Calculated properties

r2SCAN+rVV10 gives a surface Mo atom (bonded to 10 Mo, and to O of the adsorbate; 1.2 Å below the adsorbate-free surface's top heavy atom) beside reacted HCOOH (split into CHO2 (on Mo) and H (on O)) on Mo(110) surface with a 1/2 ML (2×1) oxygen overlayer in threefold sites (0.89 nm⁻² coverage) (remark: other products may be lower) a shortest Mo–Mo bond length of 2.56 Å, a Mo-Mo bond length (max) of 3.22 Å and a Mo–O bond length to the adsorbate of 2.20 Å.